DFT results

Formula, Case, Theory, Remark, "EB(Br 3d5/2) (adsorbate-free surface E_vac = 0, calibrated to one experimental line) [eV]"
"Ge(100)-(2×1), with one OH and one H on each dimer, and every OH on the same side of the row", "Br atom (no bond to the surface; accepting 2 H bonds from O) of reacted HBr (split into Br (with no bond to the surface) and H (on O)), coverage 0.78 per nm²", HSE06 ΔSCF on r2SCAN+rVV10 geometries, "its lab check passed, but had no case like this; other products may be lower", 72.39